DFT results

| Formula | Case | Functional | Remark | Result |
|---|---|---|---|---|
| AlCl₃(ad) → AlCl₂(ad) + Cl(ad) on Al/Rh-terminated RhAl(110) precovered with 15.8 × 10¹⁴ Rh atoms/cm² | 1.01 nm² cell | optB88-vdW//rev-vdW-DF2 | the same calculation in rev-vdW-DF2 missed its lab check on clean surfaces' barriers; an adsorbed state may be short-lived | activation barrier from the adsorbed reactant 0.13 eV |
| the reaction SiI2N(C(CH3)(NCH(CH3)2))(CH(CH3)2)* → SiIN(C(CH3)(NCH(CH3)2))(CH(CH3)2)* + I* on Co/Si-terminated CoSi(100) | - | r²SCAN+rVV10//rev-vdW-DF2 | the same calculation in rev-vdW-DF2 missed its lab check; close to its periodic image, so may depend on the cell's size; the slab's lower magnetic state isn't used | activation barrier from the adsorbed reactant 0.17 eV |
| the reaction WOCl4* → WOCl3* + Cl* on Si-terminated tetragonal WSi2(112) precovered with 14.5 Si per nm² | 1.24 nm² cell | RPBE//rev-vdW-DF2 | the surface itself rearranges; the layer rearranges into a lower form than its reference; the search may have missed a lower arrangement of the layer; the barrier may be too low, as DFT didn't follow the whole path | activation barrier from the adsorbed reactant 0.06 eV; reverse activation barrier from the separately adsorbed products 1.53 eV |
| reaction Al(N(CH3)2)2(iPr-amd)* → Al(N(CH3)2)(iPr-amd)* + N(CH3)2* on Al-terminated Ni2Al3(10-11) | iPr-amd: N,N'-diisopropylacetamidinate | r²SCAN+rVV10//rev-vdW-DF2 | the same calculation in rev-vdW-DF2 missed its lab check | activation barrier from the adsorbed reactant 0.49 eV; energy of the transition state relative to the gas-phase reactant -2.25 eV |
| the reaction CH3CH2OH* → CH3CHOH* + H* on Rh(111) precovered with 1.9 (MeCp) per nm² | 1.57 nm² cell | r²SCAN+rVV10//rev-vdW-DF2 | the same calculation in rev-vdW-DF2 missed its lab check on clean surfaces' barriers; the slab's lower magnetic state isn't used | activation barrier from the adsorbed reactant 0.68 eV; reverse activation barrier from the separately adsorbed products 0.87 eV |
| the reaction cyclo[C(CHC)CHCHCHCH]* → cyclo[C(CC)CHCHCHCH]* + H* on Al/Ru-terminated RuAl(110) | - | r²SCAN+rVV10//rev-vdW-DF2 | the same calculation in rev-vdW-DF2 missed its lab check; the slab's lower magnetic state isn't used | activation barrier from the adsorbed reactant 0.71 eV |
| elementary step SiClI₂* → SiI₂* + Cl* over the silicon-terminated (021) facet of C49-phase TiSi₂ (axis convention a < c < b) | - | optB88-vdW//rev-vdW-DF2 | the same calculation in rev-vdW-DF2 missed its lab check; the surface itself rearranges; an adsorbate has partly split | activation barrier from the adsorbed reactant 0.51 eV |
| reaction Sc(N(CH3)2)* → Sc(CH3NCH2)* + H* on Sc/Si-terminated ScSi(010) (axes c < a < b) | - | rev-vdW-DF2 | this method missed its lab check; the barrier may be too low, as DFT didn't follow the whole path | activation barrier from the adsorbed reactant 0.61 eV |
| cyclo[CH₂CH₂CH₂CH₂CH]* -> cyclo[CH₂CH₂CH₂CHCH]* + H* on Al-terminated NiAl(100) | - | rev-vdW-DF2 | this method missed its lab check | activation barrier from the adsorbed reactant 0.92 eV |
| the reaction MoHCp(CO)3* → MoHCp(CO)2* + CO* on Mo(110) precovered with 1.7 (Cp) per nm² | 1.75 nm² cell | r²SCAN+rVV10//rev-vdW-DF2 | the same calculation in rev-vdW-DF2 missed its lab check on clean surfaces' barriers; an adsorbed state may be short-lived; it may split as it lands; an earlier saddle may be higher | activation barrier from the adsorbed reactant 0.04 eV |
| the reaction CH3CH(CH3)NCH2* → CH3CH(CH3)NCH* + H* on Ni/Si-terminated NiSi(010) (axes b < a < c) | - | rev-vdW-DF2 | this method missed its lab check | activation barrier from the adsorbed reactant 1.04 eV; energy of the transition state relative to the gas-phase reactant -1.48 eV |
| the reaction SiH3CH3* → CH3* + SiH3* on Si-terminated CoSi2(111) precovered with 1.3 iPr-amd per nm² | 1.49 nm² cell, iPr-amd: N,N'-diisopropylacetamidinate | r²SCAN+rVV10//rev-vdW-DF2 | the same calculation in rev-vdW-DF2 missed its lab check on clean surfaces' barriers | activation barrier from the adsorbed reactant 1.69 eV; reverse activation barrier from the separately adsorbed products 2.48 eV; energy of the transition state relative to the gas-phase reactant 1.43 eV |